Computed values

The reaction Si-O + CH3OH → Si-OCH3 + H-O of one molecule with one Si-O bond in P-doped silica glass (PSG, atomic P/Si = 1/8, Si32P4O74 supercell) (one typical bond, r = 1.61 Å, θ(Si–O–Si) = 162°, nearest neighbors of attacked Si: 4 O, of leaving O: 2 Si) was studied in PBE0-D3(BJ) on r2SCAN+rVV10 geometries (remark: the glass is a bond-switching model), where its calculated band gap at Γ of the host cell before the molecule is added equals 7.79 eV, its calculated reactant-state energy gap of the cell at the Gamma point (molecule alongside) equals 7.15 eV, its calculated zone-center band gap of the transition-state supercell equals 7.65 eV and its calculated HOMO–LUMO gap of the product cell at Γ equals 7.55 eV. Within PBE0-D3(BJ) on r2SCAN+rVV10 geometries, the reaction Si-O + HCl → Si-Cl + H-O of one molecule with one Si-O bond in a-SiOCN containing 11 at.% H (Si40O40N18C10H14 cell) (attack on Si bonded to 3 O and 1 N, cleaving one typical 1.62 Å bond to O that bridges 2 Si at 120°) (remark: the glass is a bond-switching model) is found to have a calculated band gap at Γ of the host cell before the molecule is added of 6.67 eV and a calculated reactant-state energy gap of the cell at the Gamma point (molecule alongside) of 6.68 eV. The reaction In-O + NH3 → In-NH2 + H-O of one molecule with one In-O bond in amorphous InGaZnO4 (at one 2.13 Å bond picked as typical, with the attacked In bonded to 5 O, and the leaving O to 1 Ga, 2 Zn and 1 In at angles of 110°, 114° and 116° to the bond) was studied in PBE0-D3(BJ) on r2SCAN+rVV10 geometries (remark: a learned potential made the glass), where its calculated band gap at Γ of the host cell before the molecule is added equals 3.42 eV, its calculated reactant-state energy gap of the cell at the Gamma point (molecule alongside) equals 3.40 eV, its calculated zone-center band gap of the transition-state supercell equals 2.67 eV and its calculated HOMO–LUMO gap of the product cell at Γ equals 3.28 eV. Within PBE0-D3(BJ) on r2SCAN+rVV10 geometries, the reaction Al-N + CH3OH → Al-OCH3 + H-N of one molecule with one Al-N bond in amorphous AlN (at one 1.87 Å bond picked as typical, with the attacked Al bonded to 4 N, and the leaving N to 3 Al at angles of 110° and 114° to the bond) (remark: a learned potential made the glass) is found to have a calculated band gap at Γ of the host cell before the molecule is added of 4.45 eV. The reaction Si-O + NH3 → Si-NH2 + H-O of one molecule with one Si-O bond in Hf2Si2O5N2 glass (at a representative 1.59 Å Si–O bond, attacked Si coordinated by 4 O, leaving O by 1 Si and 1 Hf, Si–O–Hf angle 129°) was studied in r2SCAN+rVV10 (remark: a learned potential made the glass; the highest of 2 saddles; a higher saddle may lie on the way), where its calculated zone-center band gap of the transition-state supercell equals 3.61 eV. The reaction Si-O + CH3OH → Si-OCH3 + H-O of one molecule with one Si-O bond in La2Si2O7 glass (one typical bond, r(Si–O) = 1.64 Å, CN(attacked Si) = 4 O, CN(leaving O) = 1 Si + 2 La, θ at O = 95°, 118° relative to the bond) was studied in PBE0-D3(BJ) on r2SCAN+rVV10 geometries (remark: a learned potential made the glass), where its calculated band gap at Γ of the host cell before the molecule is added equals 6.96 eV. The reaction Si-O + HF → Si-F + H-O of one molecule with one Si-O bond in amorphous CaMgSi2O6 (at one 1.62 Å bond picked for a low transition state, with the attacked Si bonded to 4 O, and the leaving O to 1 Si and 2 Mg at angles of 110° and 120° to the bond) was studied in PBE0-D3(BJ) on r2SCAN+rVV10 geometries (remark: a learned potential made the glass; the attacked bond doesn't fully break), where its calculated HOMO–LUMO gap of the product cell at Γ equals 6.54 eV. Within PBE0-D3(BJ) on r2SCAN+rVV10 geometries, the reaction Te-O + H2O → Te-OH + H-O of one molecule with one Te-O bond in TeO2 glass (single site chosen for a low-energy product: bond length 1.88 Å, Te under attack with 3 O neighbors, departing O with 2 Te neighbors and a bond angle of 129°) (remark: a learned potential made the glass) is found to have a calculated band gap at Γ of the host cell before the molecule is added of 4.68 eV.